HSE06 run on an N vacancy near the interface of SiO2 on the polar faces of GaN, 1.3 Å into the GaN from interface 1, the Ga face, (0001), of GaN against SiO2, at a site bonded to 4 Ga, Fermi level at the VBM of GaN, against N2 molecules (remark: one site in one model; the defect moves or rebonds away from this site; includes a wider rearrangement of the stack; not checked against measurements) finished: formation energy (q = 0) = 2.98 eV, formation energy (q = -1) = 6.01 eV
r2SCAN+rVV10 run on clean (-111)-oriented slab of monoclinic HfO2, etch step SF4(g) → F (on 1 Hf) + SF3 (on 2 Hf and 1 O) (SF4 breaking its S-F bond), A = 1.31 nm² per surface cell finished: ΔZPE of reaction (separated reactants → product) = 0.02 eV
r2SCAN+rVV10 run on short-circuited RhAl(001)/wz-Al0.67Sc0.33N(0001)/RhAl(001) heterostructure with each electrode terminated by its Rh plane, RhAl of CsCl structure type constrained to the film's in-plane cell, ordered alloy 8 cationic layers thick with minority cations along zigzag chains, one domain, sharp interfaces (remark: the same calculation in HSE06 missed its lab check; the electrode is strained by up to 5.3%) finished: EC − EF at the interface that the polarisation points away from = 1.86 eV, n-type Schottky barrier with polarisation pointing towards the interface = 0.92 eV, p-type SBH (polarization away from the interface) = 1.19 eV, φBp at the interface where P points from the film into the electrode = 2.13 eV
PBE0-D3(BJ)//ωB97X-D3(BJ) run on gas-phase dissociative electron attachment e⁻ + CuCp2 → CuCp⁻ + Cp (remark: not checked against measurements; a structure keeps a stray imaginary mode) finished: thermodynamic threshold (T = 0 K) = 1.21 eV
r2SCAN+rVV10 run on sphalerite-type GaN with Zn and Zr occupying 4.17% and 4.17% of the cation sublattice, respectively, stress-free, Ga44Zn2Zr2N48 SQS supercell, one configuration finished: average QTAIM atomic charge of Ga = 1.65 e, average QTAIM atomic charge of Zr = 2.29 e, average QTAIM atomic charge of Zn = 1.10 e, average QTAIM atomic charge of N = -1.65 e
HSE06 ΔSCF on r2SCAN+rVV10 geometries run on Si(100)-p(2×2) (clean, buckled dimers), surface Si atom (bonded to H and 3 Si; 0.2 Å below the adsorbate-free surface's top heavy atom) beside reacted HCOOH (split into CHO2 (on Si) and H (on Si)), surface coverage 0.85 nm⁻² (remark: other products may be lower) finished: Si 2p3/2 core ionization energy (relative to the vacuum level of the surface with no adsorbate, calibrated using one experimental peak) = 104.63 eV, XPS chemical shift of Si 2p3/2 from the substrate component = 0.33 eV
rev-vdW-DF2//r2SCAN+rVV10 run on hydroxylated m-ZrO2(-111) slab carrying 4.5 bridging OH per nm², reaction [C4H10O3P]H* + HfCl4 → [C4H10O3P]HfCl3* + HCl at a full inhibitor layer of butylphosphonic acid (bound by BuPO3H2 + OH* → PC4H10O3* + H2O; 4.5 per nm²), slab cell with a surface area of 1.33 nm² (remark: not checked against measurements; an unconfirmed saddle; the reference layer relaxed to a lower form) finished: ΔETS (vs. separated reactants) = 0.37 eV, ΔE‡ (from the adsorbed state) = 1.33 eV
HSE06 run on O vacancy occupied by a single H atom in amorphous In-Ga-Zn-O (In:Ga:Zn = 1:1:4) (remark: a learned potential made the glass; not checked against measurements; the RPA puts such levels lower in energy; some of its traps are shallow in r2SCAN, and may ionise in a larger cell) finished: spread (1σ) of the +1/-1 defect transition level over sites = 0.20 eV, SD of the (+1/-1) CTL over sites, with any downhill hop taken in both charge states = 0.18 eV
r2SCAN-D4//ωB97X-D3(BJ) run on reactant complex of the gas-phase reaction CH3C(O)OH + Si(CH3)(OSiH3)3 → CH4 + Si(OSiH3)3(OC(O)(CH3)), singlet; second reactant: a molecular model of a methyl; surface modeled: a low-k organosilicate (remark: not checked against measurements) finished: enthalpy at 298 K with respect to the infinitely separated reactants = -33.5 kJ mol⁻¹
PBE0-D3(BJ)//ωB97X-D3(BJ) run on gas-phase dissociative electron attachment e⁻ + Ru(dmbd)(CO)3 → Ru(CO)3⁻ + dmbd, dmbd: 2,3-dimethylbutadiene (remark: not checked against measurements) finished: thermodynamic threshold (T = 0 K) = 1.04 eV
r2SCAN run on the CsCl-type RuAl(110) / L12 Al3Sc(111) junction, listed from the bottom up, matched at 12:5 surface cells, strained by up to 1.6%, each crystal's close-packed rows turned from the last one's by 19° (remark: this method missed its lab check; an idealized interface; it has moments that may be an artifact) finished: work of adhesion Wad of the RuAl (lower)/Al3Sc (upper) interface = 3.35 J m-2
r2SCAN with semicore states run on amorphous In-Ga-Zn oxide (In:Ga:Zn = 3:1:2), O atom (bonded to 3 In at 2.03 to 2.10 Å), defect-free, quenched sample 5 (remark: such values missed their lab check; a learned potential made the glass) finished: C_Q (e²qQ/h) of ¹⁷O = 5.49 MHz
r2SCAN run on alpha-GaN, complex of a vacancy on the Ga sublattice and a F substitutional on N, total magnetization (μB): 2 for q = +1, 1 for q = 0 (remark: the spin is unsure; this method missed its lab check) finished: (+/0) donor level above the valence band = 0.66 eV, (+/0) donor level below the conduction band = 1.71 eV
LAK run on LuNi2 Laves phase, r2SCAN lattice parameters and atomic positions finished: ⟨vF⟩ = 3.50 ×10⁵ m/s
r2SCAN+rVV10 run on reconstructed clean β-Ga2O3(010) surface after adsorption of 7.3 HCl molecules per nm², removal of one surface atom as GaCl3(g), A = 1.37 nm² per surface cell (remark: not checked against measurements; a rebuilt layer, which a real surface needn't reach; an upper bound) finished: lowest removal energy found among the sites, with any ligands supplied by the surface = 1.67 eV
r2SCAN-D4/SMD//B3LYP-D4 with 12 explicit outer waters run on [WO2(OH)2(H2O)2](aq) + C9H7NO ⇌ [WO2(C9H6NO)(OH)(H2O)](aq) + 2 H2O, ligand, in any protonation state: 8-hydroxyquinolinate (remark: not checked against measurements, and ωB97M-V/SMD's mean absolute error on binding constants is 1.8 log units) finished: log10(Keq) at T = 25 °C = 8.3
harmonic transition-state theory on r2SCAN+rVV10//rev-vdW-DF2 run on MoO2Cl2* → MoO2Cl* + Cl* on the Si-terminated tetragonal MoSi2(112) surface (remark: the same calculation in rev-vdW-DF2 missed its lab check on barriers) finished: log10(k1/s⁻¹), forward step, T = 200 °C = 13.0, log10(k1/s⁻¹), forward step, T = 300 °C = 13.0, log10(k1/s⁻¹), forward step, T = 400 °C = 13.0, reactive sticking coefficient at 300 °C (log10) = 0.0
transition-state theory on rev-vdW-DF2//r2SCAN+rVV10 (no better than guessing on published processes) run on bare W(110) against amorphous Si3N4 having 4.3 NH2 and 4.3 NH sites per nm², initial uptake of bis(ethylbenzene)molybdenum after the inhibitor 3-hexyne (100 Pa; a layer with a one-molecule gap in each cell wherever it stays), gas-phase precursor at a pressure of 10 Pa (remark: this method missed its lab check on sticking probabilities; first steps on ideal surfaces, not a film's selectivity; one patch of a glass that a learned potential made; the slab has a lower form; this approach missed its lab check on selectivity; uptake on Si3N4 is rough; uptake on W(110) is rough) finished: log10 of the W(110)/Si3N4 uptake rate ratio at 150 °C = 16.2, log10 of the W(110)/Si3N4 uptake rate ratio at 250 °C = 13.1, log10 of the W(110)/Si3N4 uptake rate ratio at 350 °C = 11.0
PBE0-D3(BJ)//ωB97X-D3(BJ) run on EI fragmentation ZrF(NH2) + e⁻ → [NH2]⁺ + ZrF + 2e⁻ (gas phase) (remark: not checked against measurements; a ground state's spin is unsure) finished: thermodynamic threshold (T = 0 K) = 15.55 eV
r2SCAN+rVV10 run on Hf0.5Zr0.5O2:La,Al (P21/c monoclinic), La on 3.12% and Al on 3.12% of cation sites, compensating vacancies on 1.56% of O sites, stress-free, Hf15Zr15LaAlO63 SQS supercell, one configuration (remark: not checked against measurements) finished: energy difference from the polar Pca2_1 phase, E − E(Pca2_1) = -20.9 meV per formula unit
r2SCAN+rVV10 run on OH-covered am-SiO2 in a rearranged geometry, with 4.1 × 10¹⁴ OH/cm² replaced by Cl, A = 1.45 nm² per surface cell (remark: a rebuilt layer, which a real surface needn't reach; from a provisional projection; one patch of a glass that a learned potential made) finished: ICOHP_avg,before of retained Si–O back bonds for surface Si that ends up bonded to 1 added Cl = -8.86 eV, average Si-O back-bond ICOHP after surface modification (unbroken bonds, surface Si with 1 added Cl) = -8.76 eV
r2SCAN+rVV10 with PBEsol's Born charges and ε∞ run on (La, Al) co-substituted perovskite SrTiO3 (1 La on Sr sites and 1 Al on Ti sites per 4 formula units), lowest arrangement found, (111) film at +2% biaxial strain, space group P1, pseudocubic axes a ≤ b ≤ c, single domain at 0 K and fixed strain (remark: this method missed its lab check; functionals disagree on how polar it is; for one orientation of the dopants; seems to include a switch that may be irreversible; the cell is polar, so this may be a frozen ferroelectric's response; omits the quantum motion that keeps real SrTiO3 non-polar) finished: effective out-of-plane k value over ±1 MV/cm = 129, out-of-plane polarization change ΔP⊥ under a field of 1 MV/cm applied in the stiffer sense = 8.32 μC/cm², stored energy density at an out-of-plane field of 1 MV/cm in the stiffer direction = 4.07 J/cm³
r2SCAN+rVV10//rev-vdW-DF2 run on the reaction CHC* + O* → C2* + OH* on Ir(211) (remark: the same calculation in rev-vdW-DF2 missed its lab check) finished: transition-state energy relative to the separately adsorbed reactants = 2.34 eV
B2GP-PLYP-D3(BJ)//ωB97X-D3(BJ) run on the gas-phase dissociative electron attachment e⁻ + CF3SO3H → SO2(OH) + CF3⁻, parent molecule: trifluoromethanesulfonic acid (remark: not checked against measurements) finished: thermodynamic threshold (T = 0 K) = 1.10 eV